Simulation summary

AlH(CH₃)₂I* → AlH(CH₃)I* + CH₃* on Al-terminated θ-CuAl₂(001) | r2SCAN+rVV10//rev-vdW-DF2 (remark: the same calculation in rev-vdW-DF2 missed its lab check) | energy barrier for the surface reaction from the adsorbed initial state 0.53 eV